Calculations on LaCuP2 (space group I-4m2) (on the lattice of YCuP2) with hybrid DFT (HSE06) yield a calculated band-gap energy of 0.00 eV.